DFT results

At the r2SCAN+D3(BJ) level, Al2PAs (R3m) (+0.5% biaxial strain in the (0001) plane) shows a calculated lowest direct bandgap of 2.635 eV.
According to HSE06@PBE, Sr3Pb3Nb4S16 (C2/m, no. 12) has a calculated lowest direct bandgap of 2.637 eV.